{"compound": "Hf4Fe", "space_group": "I4/m", "system": "at p = 6 GPa", "method": "LDA (VWN)", "net magnetic moment [μB per atom]": 0.00}
{"compound": "AgMn2GaTe4", "space_group": "I-42m", "system": "lattice parameters set to AgMn2InTe4 values", "method": "hybrid DFT (HSE06)", "calculated band gap [eV]": 2.04}
{"compound": "InAsS4", "space_group": "I-4", "method": "DFT (LDA)", "volume [Å³ per atom]": 23.6}
{"compound": "ZrCoNiSi2", "space_group": "I-4m2", "method": "hybrid DFT (HSE06)", "lowest optical phonon at the zone centre (negative if imaginary) [cm⁻¹]": 166.9}
{"compound": "NaTlFe2S4", "space_group": "Cm", "method": "DFT (r2SCAN)", "remark": "not the ground state; doubtful", "volume [Å³ per atom]": 21.0}
{"compound": "Au2MgZnAs2", "space_group": "P-4m2", "method": "DFT (PBEsol)", "formation energy [eV per atom]": -0.09}
{"compound": "ScTa2Fe3", "space_group": "P4/mmm", "method": "DFT (r2SCAN)", "volume [Å³ per atom]": 14.6}
{"compound": "Ti2CuGe", "space_group": "P4/mmm", "system": "+1% biaxial strain in the (001) plane", "method": "HSEsol", "calculated band gap [eV]": 0.00}
{"compound": "PbSbTe3", "space_group": "P21/m", "method": "DFT (LDA)", "remark": "without LO-TO splitting", "highest zone-center phonon frequency [cm⁻¹]": 146}
{"compound": "MgScCu4", "space_group": "F-43m", "method": "r2SCAN-L", "formation energy [eV per atom]": -0.22}
{"compound": "KAl2NbO6", "space_group": "R3", "method": "OFR2", "remark": "doubtful", "hole mass (harmonic mean over directions) [m_e]": 3.607}
{"compound": "AgPtAs", "space_group": "F-43m", "method": "PET-OMat-S (machine-learned potential)", "formation energy [eV per atom]": 0.02}
{"compound": "CuNCO", "space_group": "P21/m", "method": "rev-vdW-DF2", "remark": "without LO-TO splitting", "highest zone-center phonon frequency [cm⁻¹]": 2242}
{"compound": "MgScAgNi", "space_group": "F-43m", "method": "DFT (r2SCAN)", "lowest optical phonon at the zone centre (negative if imaginary) [cm⁻¹]": 95.18, "electron-phonon coupling constant λ": 0.349, "electrons' mean free path at 300 K [nm]": 7.058}
{"compound": "HfRhCuSn", "space_group": "F-43m", "method": "hybrid DFT (HSE06)", "volume [Å³ per atom]": 16.5}
{"compound": "MgTiRuIr", "space_group": "F-43m", "system": "biaxial ε_∥ = +1%, (111) plane", "method": "DFT (PBEsol)", "lowest optical phonon at the zone centre (negative if imaginary) [cm⁻¹]": 155.1}